Within PBE, TiTa2NbO8 (space group C2/m, #12) is found to have an enthalpy of formation of -2.68 eV/atom.

NbWSe2Te2 (space group P3m1, #156) was studied in MACE-MPA-0 (machine-learned potential) (remark: doubtful: it includes the strain energy of another functional's geometry), where its enthalpy of formation equals -0.45 eV/atom.

Within PW91, delta′-NbN is found to have an enthalpy of formation of -1.18 eV/atom. When NbN (phase not stated) is measured, the formation enthalpy is -59 kcal/mol (298 K).

Within LDA, ZrTa3Si4 (space group Pm) (remark: doubtful: it includes the strain energy of another functional's geometry) is found to have an enthalpy of formation of -0.58 eV/atom.

Ba3SrZr2O8 (space group Amm2, #38) was studied in PBE (remark: doubtful: it includes the strain energy of another functional's geometry), where its enthalpy of formation equals -3.08 eV/atom.

Within r2SCAN, CoCu (space group P63/mmc, #194) is found to have an enthalpy of formation of 0.11 eV/atom.

ScAlO3 (space group R3c, #161) was studied in r2SCAN, where its enthalpy of formation equals -3.58 eV/atom.

InAlPAs (space group Pmm2, #25) was studied in PBE, where its enthalpy of formation equals -0.40 eV/atom.

Ga3As2Sb (space group Cm) was studied in r2SCAN, where its enthalpy of formation equals -0.35 eV/atom.

Within PBE+U, NiRh2F8 (space group P21/c, #14) is found to have an enthalpy of formation of -1.81 eV/atom.

VO2 (space group Fm-3m) was studied in PBE, where its enthalpy of formation equals -1.98 eV/atom. Experiment gives VO2 (II) a formation enthalpy of -721 kJ/mol (298 K).

PtNiGe2 (space group Pmc21, #26) was studied in r2SCAN (remark: doubtful: it includes the strain energy of another functional's geometry), where its enthalpy of formation equals -0.36 eV/atom.